{"formula": "U2MoOsC4", "sg": "Pmn21, #31", "xc": "r2SCAN", "energy of formation [eV per atom]": -0.2}
{"formula": "LiFeO2 (lithium iron(III) oxide)", "sg": "Fd-3m, #227", "xc": "r2SCAN", "energy of formation [eV per atom]": -1.9, "experimental value": "LiFeO2 (cubic, Fm-3m): formation enthalpy = -769 kJ/mol (298 K)"}
{"formula": "TaIr", "sg": "Pmma, #51", "xc": "PBE", "energy of formation [eV per atom]": -0.6}
{"formula": "Sc6AmO12", "sg": "R-3", "xc": "r2SCAN", "energy of formation [eV per atom]": -3.5}